Simulation summary

Calculations on a Zn atom (bonded to 4 O; 2.22 Å from the defect) at interstitial H (charge +1; as a hydroxyl; nearest metals Zn at 2.2 Å, Zn at 2.4 Å, Zn at 2.4 Å, Zn at 2.5 Å and Zn at 3.2 Å) in a-InGaZnO (In:Ga:Zn = 2:1:3) with r2SCAN (remark: such values missed their lab check; a learned potential made the glass; includes a lasting rearrangement of the glass) yield a ⁶⁷Zn quadrupolar coupling constant C_Q of 32.6 MHz and an electric field gradient asymmetry parameter of 0.44.
Calculations on a Zn atom (bonded to 5 O; 2.58 Å from the defect) at interstitial H (charge -1; as a hydroxyl; nearest metals Ga at 2.5 Å, Ga at 2.5 Å, Ga at 2.5 Å, Zn at 2.6 Å and Ga at 3.2 Å) in gallium zinc oxide (amorphous, 5 Ga per 1 Zn) with HSE06 on r2SCAN geometries (remark: such values missed their lab check; a learned potential made the glass; metals trap two of the electrons) yield a ⁶⁷Zn quadrupolar coupling constant C_Q of -18.6 MHz.
With r2SCAN, we obtain for a Zn atom (bonded to 5 O; 2.66 Å from the defect) at an O vacancy holding two H (charge 0; as two H on metals; the missing O was bonded to 2 Ga and 1 Zn; nearest metals Ga at 1.8 Å, Ga at 1.9 Å, Zn at 2.4 Å, Zn at 2.6 Å and Ga at 3.4 Å) in amorphous Ga-Zn oxide (Ga:Zn = 1:1) (remark: such values missed their lab check; a learned potential made the glass; includes a lasting rearrangement of the glass) a ⁶⁷Zn quadrupolar coupling constant C_Q of 23.1 MHz and an electric field gradient asymmetry parameter of 0.55.
Calculations on a Zn atom (with a share of the trapped electrons; neighbours O at 1.98, 1.98 and 2.18 Å; nearest metal In at 2.58 Å; 1.77 Å from the defect) at an O vacancy (charge 0; the missing O was bonded to 3 In and 1 Zn; nearest metals Zn at 1.8 Å, In at 1.8 Å, In at 2.5 Å, In at 2.7 Å and Zn at 3.8 Å) in amorphous In-Zn oxide (In:Zn = 2:1) with HSE06 on r2SCAN geometries (remark: such values missed their lab check; a learned potential made the glass; the sign means little, as η is near 1) yield a ⁶⁷Zn quadrupolar coupling constant C_Q of -19.1 MHz and an electric field gradient asymmetry parameter of 0.96.
Calculations on a Zn atom (bonded to 3 O; 2.49 Å from the defect) at interstitial H (charge -1; as a hydroxyl; nearest metals Zn at 2.3 Å, Zn at 2.5 Å, Ga at 2.6 Å, Ga at 2.6 Å and Zn at 2.7 Å) in a-InGaZnO (In:Ga:Zn = 1:3:6) with LAK on r2SCAN geometries (remark: such values missed their lab check; a learned potential made the glass; it may ionize in a larger cell; metals trap two of the electrons, and in HSE06 such forms are almost never as stable as charge +1) yield a ⁶⁷Zn quadrupolar coupling constant C_Q of -30.6 MHz.
With HSE06 on r2SCAN geometries, we obtain for a Zn atom (with a share of the trapped electrons; neighbours O at 1.95, 2.04 and 2.06 Å; nearest metal Zn at 2.46 Å; 1.81 Å from the defect) at an O vacancy (charge 0; the missing O was bonded to 4 Zn; nearest metals Zn at 1.7 Å, Zn at 1.7 Å, Zn at 1.8 Å, Zn at 2.4 Å and Zn at 3.2 Å) in indium zinc oxide (amorphous, 1 In per 5 Zn) (remark: such values missed their lab check; a learned potential made the glass) a ⁶⁷Zn quadrupolar coupling constant C_Q of 17.1 MHz and an electric field gradient asymmetry parameter of 0.78.
Calculations on a Zn atom (bonded to 3 O; to 5 O without the defect; 1.85 Å from the defect) at an O vacancy holding one H (charge -1; as H on metal; the missing O was bonded to 1 In and 3 Zn; nearest metals In at 1.7 Å, Zn at 1.9 Å, Zn at 2.0 Å, Zn at 2.2 Å and Zn at 3.1 Å) in indium zinc oxide (amorphous, 1 In per 3 Zn) with HSE06 on r2SCAN geometries (remark: such values missed their lab check; a learned potential made the glass; it may ionize in a larger cell; metals trap two of the electrons, and in HSE06 such forms are almost never as stable as charge +1) yield a ⁶⁷Zn quadrupolar coupling constant C_Q of 8.5 MHz.
With LAK on r2SCAN geometries, we obtain for a Zn atom (neighbours O at 1.92, 1.97, 2.20 and 2.48 Å; H at 1.66 Å; nearest metal Zn at 2.75 Å; 1.66 Å from the defect) at an O vacancy holding one H (charge +1; as H on metal; the missing O was bonded to 5 Zn; nearest metals Zn at 1.9 Å, Zn at 2.0 Å, Zn at 2.1 Å, Zn at 2.4 Å and Zn at 2.5 Å) in indium zinc oxide (amorphous, 1 In per 2 Zn) (remark: such values missed their lab check; a learned potential made the glass) a ⁶⁷Zn quadrupolar coupling constant C_Q of 29.6 MHz and an electric field gradient asymmetry parameter of 0.43.
With HSE06 on r2SCAN geometries, we obtain for a Zn atom (bonded to 4 O; 2.42 Å from the defect) at interstitial H (charge +1; as a hydroxyl; nearest metals Ga at 2.4 Å, Zn at 2.4 Å, Zn at 2.5 Å, Zn at 2.9 Å and Zn at 3.0 Å) in gallium zinc oxide (amorphous, 1 Ga per 2 Zn) (remark: such values missed their lab check; a learned potential made the glass; includes a lasting rearrangement of the glass) a ⁶⁷Zn quadrupolar coupling constant C_Q of -13.3 MHz.
Calculations on a Zn atom (bonded to 4 O; 3.42 Å from the defect) at an O vacancy with one H 2.3 Å away (charge -1; as H on metal; the missing O was bonded to 2 Ga and 1 Zn; the metals nearest to the vacant site are Ga at 1.6 Å, Ga at 1.8 Å, Zn at 2.5 Å, Zn at 2.9 Å and Zn at 3.3 Å) in gallium zinc oxide (amorphous, 1 Ga per 5 Zn) with LAK on r2SCAN geometries (remark: such values missed their lab check; a learned potential made the glass; metals trap two of the electrons, and in HSE06 such forms are almost never as stable as charge +1) yield a ⁶⁷Zn quadrupolar coupling constant C_Q of 26.5 MHz.
Calculations on a Zn atom (bonded to 4 O; to 5 O without the defect; 2.35 Å from the defect) at an O vacancy with one H 4.3 Å away (charge -1; as H on metal; the missing O was bonded to 2 In and 2 Zn; the metals nearest to the vacant site are In at 1.7 Å, Zn at 1.9 Å, Zn at 2.0 Å, Zn at 2.6 Å and Zn at 3.3 Å) in amorphous In-Ga-Zn oxide (In:Ga:Zn = 1:1:2) with HSE06 on r2SCAN geometries (remark: such values missed their lab check; a learned potential made the glass; it may ionize in a larger cell; metals trap two of the electrons, and in HSE06 such forms are almost never as stable as charge +1; includes a lasting rearrangement of the glass) yield a ⁶⁷Zn quadrupolar coupling constant C_Q of 31.1 MHz.
With r2SCAN, we obtain for a Zn atom (bonded to 4 O; 3.84 Å from the defect) at an O vacancy with one H 2.2 Å away (charge -1; as H on metal; the missing O was bonded to 2 Ga and 1 Zn; the metals nearest to the vacant site are Ga at 1.6 Å, Ga at 1.6 Å, Zn at 2.1 Å, Ga at 3.2 Å and Zn at 3.4 Å) in InGaZnO<sub>4</sub> quenched into the amorphous state at 3 K ps⁻¹ (remark: such values missed their lab check; a learned potential made the glass; metals trap two of the electrons, and in HSE06 such forms are almost never as stable as charge +1) a ⁶⁷Zn quadrupolar coupling constant C_Q of -22.2 MHz and an electric field gradient asymmetry parameter of 0.12.
Calculations on a Zn atom (bonded to 4 O at 1.94 to 2.17 Å) in a-InGaZnO (In:Ga:Zn = 5:1:6) (defect-free, quenched sample 7) with r2SCAN with semicore states (remark: such values missed their lab check; a learned potential made the glass; the sign means little, as η is near 1) yield a ⁶⁷Zn quadrupolar coupling constant C_Q of 26.0 MHz.
Calculations on a Zn atom (neighbours O at 1.91, 1.96, 2.04 and 2.05 Å; nearest metal Ga at 2.98 Å; 2.41 Å from the defect) at interstitial H (charge +1; as a hydroxyl; nearest metals Zn at 2.4 Å, Ga at 2.5 Å, In at 2.7 Å, Zn at 2.8 Å and Zn at 2.9 Å) in a-InGaZnO (In:Ga:Zn = 1:2:1) with HSE06 on r2SCAN geometries (remark: such values missed their lab check; a learned potential made the glass) yield a ⁶⁷Zn quadrupolar coupling constant C_Q of 27.0 MHz and an electric field gradient asymmetry parameter of 0.48.
Calculations on a Zn atom (bonded to 4 O at 1.88 to 2.22 Å) in gallium zinc oxide (amorphous, 2 Ga per 1 Zn) (defect-free, quenched sample 7) with LAK on r2SCAN geometries (remark: such values missed their lab check; a learned potential made the glass) yield a ⁶⁷Zn quadrupolar coupling constant C_Q of -30.9 MHz.